DFT results

crystal & space group & method & result \\
\hline
Na2WO4 & #70 & DFT-r2SCAN & calculated band gap 4.93 eV \\
CuZnP & #216 & DFT-r2SCAN & electronic permittivity 19.15; lowest optical vibration at Γ 108 cm⁻¹ \\
LiSr2NCl2 & #164 & r2SCAN with independent particles and HSE06's gap & electronic permittivity by independent particles 3.78; Abbe number 15.1; spread of the onset of absorption between polarisations 0.06 eV; limiting solar efficiency of a film 500 nm thick 2.6 %; absorption coefficient at 589 nm 0.00 per μm \\
LiBeAs & #129 & time-dependent LDA & main peak of electron energy loss by TDDFT 16.5 eV \\
Zr6RhGe2 & #189 & a learned potential, quasi-harmonic to first order, on a structure that the potential relaxed and DFT didn't & mean linear thermal expansion at 300 K by a learned potential 9.1 10⁻⁶/K; mean Grüneisen parameter at 300 K by a learned potential 1.73; thermal pressure coefficient at 300 K by a learned potential 3.45 MPa/K; thermal expansion along a at 300 K by a learned potential 1.3 10⁻⁶/K; thermal expansion along b at 300 K by a learned potential 1.3 10⁻⁶/K; thermal expansion along c at 300 K by a learned potential 24.5 10⁻⁶/K \\
Na3TeF & #194 & DFT-r2SCAN & static permittivity 10.6 \\
Li4LuTaO6 & #44 & DFT-HSE06 & net moment 0.00 μB/atom \\
MgPd6BBi & #216 & PBEsol, Reuss's bound at 300 K & Reuss bulk modulus at 300 K by PBEsol 144.3 GPa \\